Simulation summary

1. cadmium manganese telluride CdMnTe2 (No. 8), [100]–[010] shear strain: +1.5%: PBEsol (remark: doubtful: the k-points may have missed a band edge, or a crossing of bands) harmonic mean of the directional hole effective masses 0.500 m0
2. In2GaAl2P5 (R3m): r2SCAN harmonic mean of the directional hole effective masses 0.286 m0
3. hafnium platinum sulfide HfPtS4 (No. 10), -1.5% uniaxial deformation along [100]: PBE+D3(BJ) harmonic mean of the directional hole effective masses 0.559 m0, strain energy per atom 0.638 meV per atom, uniaxial stress (+ tensile, − compressive) -0.610 GPa
4. Si2CN4 (No. 41), (001) plane strained biaxially by +3.6%: PBE (remark: doubtful) harmonic mean of the directional hole effective masses 1.545 m0
5. hafnium zirconium oxide Hf3ZrO8 (No. 38), +1.6% [100] uniaxial strain, lateral dimensions fixed: PBE (remark: doubtful) harmonic mean of the directional hole effective masses 1.676 m0
6. cadmium zinc indium oxide CdZn2In2O6 (No. 160), (11-20) plane strained biaxially by -1.6%: PBEsol harmonic mean of the directional hole effective masses 1.081 m0, strain energy per atom 3.744 meV per atom, direction-averaged in-plane stress σ_ip (positive for tension) -2.586 GPa
7. Mg3Zn3S5Se (P3m1): revPBE harmonic mean of the directional hole effective masses 0.467 m0
8. lanthanum scandium oxide LaScO3 (No. 156): LDA (VWN) harmonic mean of the directional hole effective masses 1.996 m0
9. hafnium titanium oxide HfTi3O8 (No. 12), -0.75% uniaxial deformation along [001]: PBE harmonic mean of the directional hole effective masses 2.981 m0, strain energy per atom 0.304 meV per atom, uniaxial stress (+ tensile, − compressive) -1.086 GPa
10. zinc-blende AlAs (F-43m): PBE harmonic mean of the directional hole effective masses 0.226 m0
11. barium strontium oxide BaSrO2 (No. 166), (0001) plane strained biaxially by -3%: PBEsol+D3(BJ) harmonic mean of the directional hole effective masses 1.287 m0, strain energy per atom 16.43 meV per atom, direction-averaged in-plane stress σ_ip (positive for tension) -4.980 GPa
12. BeCd4Zn3Te8 (Pm), +1% biaxial strain in the (100) plane: LDA harmonic mean of the directional hole effective masses 0.226 m0, strain energy per atom 1.556 meV per atom, direction-averaged in-plane stress σ_ip (positive for tension) 0.844 GPa
13. wurtzite GaN (P63mc), +1% uniaxial strain along [11-20]: PBE harmonic mean of the directional hole effective masses 0.416 m0, strain energy per atom 0.971 meV per atom, uniaxial stress (+ tensile, − compressive) 2.719 GPa; vs experiment: unstrained GaN (P63mc): hole mass 0.6 m_e (300 K)
14. tungsten molybdenum sulfide W2MoS6, two-dimensional crystal, in-plane ε_xx = ε_yy = +0.5%: PBE harmonic mean of the directional hole effective masses 2.112 m0, strain energy per atom 0.805 meV per atom, average in-plane stress (tensile positive) 0.869 N/m
15. RbYOS (Pmm2): r2SCAN (remark: doubtful) harmonic mean of the directional hole effective masses 0.916 m0
16. bismuth sulfide Bi2S3, two-dimensional crystal: PBE+D4 harmonic mean of the directional hole effective masses 1.424 m0
17. SiO2 (No. 33), +3% [001] uniaxial strain, lateral dimensions fixed: PBE harmonic mean of the directional hole effective masses 2.304 m0, strain energy per atom 2.475 meV per atom, uniaxial stress (+ tensile, − compressive) 1.965 GPa
18. lead zirconium oxide PbZrO3 (No. 38): PBE harmonic mean of the directional hole effective masses 0.623 m0
19. BaAl2B2O7 (R32): r2SCAN (remark: doubtful) harmonic mean of the directional hole effective masses 4.670 m0
20. ScInN2 (C2/m), +1% biaxial strain in the (001) plane: PBEsol (remark: doubtful) harmonic mean of the directional hole effective masses 0.641 m0
21. hafnium zirconium sulfide Hf3ZrS8 (No. 164): r²SCAN+rVV10 harmonic mean of the directional hole effective masses 0.767 m0
22. copper phosphide CuP2 (No. 14), +0.8% uniaxial deformation along [010]: LDA (remark: doubtful) harmonic mean of the directional hole effective masses 0.444 m0
23. ZnPdO2 (Pmna): PBE harmonic mean of the directional hole effective masses 1.232 m0, VRH shear modulus G 34.21 GPa, E_Hill 94.95 GPa, VRH Poisson's ratio 0.388, longitudinal wave velocity of the polycrystalline aggregate 5.266 km s⁻¹
24. HfSiO4 (No. 3): RPBE (remark: doubtful) harmonic mean of the directional hole effective masses 2.239 m0